NaTaNb₁₂O₃₃ (Amm2) | HSE06 | calculated band gap: 3.1 eV
W₈Fe₂Al (I4/mmm), element: Al | r2SCAN | surface energy of the lowest termination of the easiest face: 1.58 J/m² | work function of the lowest termination of the easiest face: 3.73 eV | share of Al in the easiest face as seen from above: 80 %
KBa₂LaPd₄ (P2₁/m) | r2SCAN | net magnetic moment: 0.0 μB per atom
NiRhAl2 (P4/mmm) | r2SCAN+rVV10 | shear modulus: 92 GPa | Young's modulus: 240 GPa
KPtBi (Cmcm) | r2SCAN+rVV10 | formation energy: -0.3 eV per atom
Li2MgHf2N4 (R-3m) | r2SCAN | shear modulus: 134 GPa | Young's modulus: 316 GPa
Ag₂HgGeS₄ (Pc) | DD-r2SCANH with spin-orbit coupling | calculated band gap: 1.7 eV
thortveitite-type indium disilicate | r2SCAN | density: 5.01 g/cm³ | energy above competing phases: -22 meV/atom | cohesive energy: 5.60 eV/atom [measured: density 5112 kg/m³]
GaTaW₈Se₃S₁₅ (P-3m1) | r2SCAN+rVV10 | mean surface energy of the equilibrium shape: 0.35 J/m² | share of the equilibrium shape on its main form of face: 78 % | flatness of the equilibrium shape: 9.21 | elongation of the equilibrium shape: 1
Ba₂Sc₆Te₉ (P-62m) | r2SCAN | shear modulus: 23 GPa | Young's modulus: 59 GPa
YHfTaO₆ (Pna2₁) | HSE06 | electronic permittivity: 4.17 | lowest optical vibration at Γ: 55 cm⁻¹ | highest vibration at Γ, with the longitudinal shift: 849 cm⁻¹
BaLa2W6Si6C3 (P4/mmm) | r2SCAN | shear modulus: 116 GPa | Young's modulus: 278 GPa
Hg₃ZnS₄ (I-42m) | r2SCAN | volume: 24 Å³ per atom
Hf₂Zr₂C₃ (C2/m) | r2SCAN | formation energy: -0.9 eV per atom
NdCuGe (P6₃/mmc) | r2SCAN | mean energy of a set of vacancies: 1.90 eV
BaMg₄Ga (Pmma) | r2SCAN | bulk modulus: 30 GPa
BaY₅O₈ (Pmn2₁) | r2SCAN | shear modulus: 68 GPa | Young's modulus: 174 GPa
Sc₂AlN (P6₃/mmc) | r2SCAN | bulk modulus: 113 GPa
NaAu₄In₂ (I4/mmm) | r2SCAN | density: 12.08 g/cm³ | cohesive energy: 3.06 eV/atom | states at Fermi level: 0.308 per eV per atom
GeS (germanium monosulfide) (Cmcm) | r2SCAN+rVV10 | bulk modulus: 29 GPa [measured: GeS (alpha-SnS type, Pnma): bulk modulus 40.7 GPa]
CuV₂O₆ (copper metavanadate) (Pbcn), (010) slab | r2SCAN+U+rVV10 | ionization potential: 8.3 eV
Be₂SnGe₂As₂Te (P-4m2) | r2SCAN | calculated band gap: 0.2 eV
SmYGe₂ (Pmn2₁) | r2SCAN | density: 6.83 g/cm³ | energy above competing phases: 3 meV/atom | states at Fermi level: 0.44 per eV per atom
V₃AsN (Cmcm) | r2SCAN | shear modulus: 80 GPa | Young's modulus: 205 GPa
Bi₅NiPd₁₀Te₇ (P3m1) | r2SCAN | volume: 22 Å³ per atom
KPbBiTeO6 (R-3) | r2SCANh | volume: 17 Å³ per atom
Cs₆Pb₅InBr₁₈ (P-1), (001) slab | r2SCAN+rVV10 | surface energy: 0.2 J/m²
ZrZn11 (I41/amd) | r2SCAN | net magnetic moment: 0.0 μB per atom
GaGeSe (R-3m) | HSE06 | calculated least direct gap: 1.10 eV
NbCo₄Sb₂Te₂ (P4₂/m) | r2SCAN | density: 7.75 g/cm³ | energy above competing phases: 173 meV/atom | cohesive energy: 3.96 eV/atom | states at Fermi level: 0.45 per eV per atom
As4O8 (C2/c) | r2SCAN+rVV10 | hole self-trapping energy: 0.42 eV | depth of the self-trapped hole's level: 2.28 eV
Lu₃SeS (P4/nmm), (001) slab | r2SCAN+D4 | surface energy: 0.4 J/m²